| compound | symmetry | case | method | remark | result |
|---|---|---|---|---|---|
| gallium zinc oxide (amorphous, 5 Ga per 1 Zn) | - | O atom (bonded to 3 Ga; 2.83 Å from the defect) at interstitial H (charge -1; as a hydroxyl; nearest metals Ga at 2.3 Å, Zn at 2.4 Å, Ga at 2.5 Å, Ga at 2.6 Å and Ga at 2.7 Å) | HSE06 on r2SCAN geometries | such values missed their lab check; a learned potential made the glass; metals trap two of the electrons, and in HSE06 such forms are almost never as stable as charge +1; includes a lasting rearrangement of the glass | quadrupole coupling C_Q of ¹⁷O 5.26 MHz |
| the reaction Mo((CH3)3CN)* → Mo(CH3C(CH2)(CH3)N)* + H* on Mo(110) | - | - | harmonic transition-state theory on r2SCAN+rVV10//rev-vdW-DF2 | the same calculation in rev-vdW-DF2 missed its lab check on barriers; a bond is so stretched that an adsorbate may be little more than its pieces; a ligand is bound by another atom than usual; the barrier may be too low, as DFT didn't follow the whole path | log10 of the forward rate constant in s⁻¹ (200 °C) 5.1; log10 of the forward rate constant in s⁻¹ (300 °C) 6.4; log10 of the forward rate constant in s⁻¹ (400 °C) 7.3 |
| InGaZnO4 | P2/m | interstitial F next to interstitial H, Ga and Zn ordered in rows, charge 0, C1 symmetry, local vibrational mode: the 5th highest of 6 | r2SCAN meta-GGA | its lab check passed, but had no case like this | harmonic wavenumber 794 cm-1 |
| monoclinic HfO2 | P21/c | Zr migration by the vacancy mechanism, path: the lowest for long-range travel along one line, on Hf's site, paired with a vacancy of Hf, charge -4 | r2SCAN meta-GGA | a rival form or path lies close; not checked against measurements | migration volume (positive if pressure raises the barrier) -3.6 Å³; slope of the migration barrier with tensile biaxial strain in the (001) plane 3 meV/%; slope of the migration barrier with tensile strain under uniaxial stress along [100] -5 meV/% |
| a Si dangling bond (backed by three N) near the interface of Si3N4 on the polar faces of GaN | - | 1.0 Å into the amorphous Si3N4 from interface 2, the N face, (000-1), of GaN against Si3N4, total charge 0, reaction: Si-H + NH3 → Si-NH2 + H2 | r2SCAN + harmonic transition-state theory | one path at one site in one model; only H's modes are counted; no tunnelling; not checked against measurements | kinetic isotope effect on the forward rate, hydrogen over deuterium (at 125 °C) 4.2; kinetic isotope effect on the forward rate, hydrogen over deuterium (at 400 °C) 2.3; kinetic isotope effect on the reverse rate, hydrogen over deuterium (at 125 °C) 1.8; kinetic isotope effect on the reverse rate, hydrogen over deuterium (at 400 °C) 1.7 |
| loss of one H atom from adsorbed CH<sub>3</sub>CH<sub>2</sub>CH<sub>3</sub> to the Ru(10-15) surface, leaving CH<sub>3</sub>CH<sub>2</sub>CH<sub>2</sub>* and H* | - | - | optB88-vdW//rev-vdW-DF2 | the same calculation in rev-vdW-DF2 missed its lab check | activation barrier from the adsorbed reactant 0.55 eV; energy of the transition state relative to the gas-phase reactant -0.12 eV |
| tin-doped HfO<sub>2</sub>, orthorhombic, space group Pbcn (No. 60), 6.25% cation-site doping | - | fully relaxed, single Hf<sub>30</sub>Sn<sub>2</sub>O<sub>64</sub> SQS | HSE06 on r2SCAN+rVV10 geometries | not checked against measurements | highest filled level relative to the polar Pca21 phase's (aligned at the anions) -0.38 eV; lowest empty level relative to the polar Pca21 phase's (aligned at the anions) 0.14 eV |
| aqueous oxidation of the Si-Ge bond of SiH2(GeH3)-GeH3 (a cluster model of SiGe) by peracetic acid with HF | - | 3 extra waters included explicitly, relative to the preassociated etchant at 1 M, single-step oxidation path | r2SCAN-D4/SMD//B3LYP-D4 | this method missed its lab check | Gibbs energy of the reactant complex relative to the separated reactants (25 °C) 24.0 kJ/mol; Gibbs energy of the transition state relative to the separated reactants (Si-O forms, Ge-O forms, Si-Ge breaks, O-O breaks and 2 H transfers, 25 °C) 81.5 kJ/mol; Gibbs energy of the product complex relative to the separated reactants (25 °C) -391.7 kJ/mol |
| interstitial H near the interface of amorphous HfO2 on amorphous SiO2 | - | 0.7 Å into the amorphous SiO2 from interface 2, bonded to 1 O at charge +1, bonded to 1 Hf at charge -1 | HSE06 hybrid DFT | one site in one model; a metastable level; the H stays a proton, with its electrons on the stack's own atoms; its depth differs with its charge; this method missed its lab check; includes rebonding | vertical level above valence band of amorphous HfO2 (charge 0 to +1) 3.18 eV; relaxation energy after the vertical transition (charge 0 to +1) 2.07 eV; mass-weighted displacement ΔQ between the charge states (+1/0) 14.3 amu^½ Å |
| sinoite (disilicon dinitride oxide) | - | Al–H defect pair (Al<sub>Si</sub>–H<sub>i</sub>), -1 charge state, S = 1/2, symmetry close to C1 | DD-PBE0 on HSE06 geometries | this charge is never the stable one | net spin on all the Al atoms 0.00 electrons; net spin on all the H atoms 0.85 electrons; net spin on all the N atoms 0.10 electrons; net spin on all the O atoms 0.05 electrons; net spin on all the Si atoms 0.00 electrons |
| the gas-phase reaction Zr(NMe2)3(NEtMe) → Zr(NMe2)2(NEtMe) + NMe2 | - | - | a collision-limit estimate on CCSD(T)//PBE0-D3(BJ) | not checked against measurements | log10 of an upper bound on the high-pressure rate constant in s⁻¹ (200 °C) -21.1; log10 of an upper bound on the high-pressure rate constant in s⁻¹ (300 °C) -13.9; log10 of an upper bound on the high-pressure rate constant in s⁻¹ (400 °C) -8.9 |
| Cl at the Σ3 (112)[1-10] symmetric tilt grain boundary in fcc Rh | - | 1.41 solute atoms per nm² | r2SCAN meta-GGA | this method missed its lab check | segregation energy from its most stable site in bulk Rh (negative if bound) (most stable site) -1.16 eV |